## bare Pt(111), etch step CH3F(g) → CH3 (on 1 Pt) + F (on 1 Pt) (CH3F breaking its C-F bond), 1.07 nm² cell
rev-vdW-DF2//r2SCAN+rVV10 results
remark: not checked against measurements; its electronic state is in doubt
adsorption energy before reaction (negative if bound): -0.20 eV
reaction energy (from the separated reactants to the product): -0.16 eV

## H-passivated Si(001)-2×1, reaction GeH3SiH3(g) + H* → GeH3* + SiH4(g) (exchange with a surface group; the molecule's Ge atom gives one of its own H atoms to the leaving group, and takes the surface's) at a surface Ge atom next to Ge, periodic cell with a 2.36 nm² cross section
HSE06-D3(BJ)//r2SCAN+rVV10 with a CCSD(T) cluster correction results
remark: not checked against measurements
adsorption energy before reaction (negative if bound): -0.49 eV
reaction energy (from the separated reactants to the separated products): -0.54 eV
reaction energy (from the separated reactants to the adsorbed products, before desorption): -0.74 eV
desorption energy of the gaseous product: 0.21 eV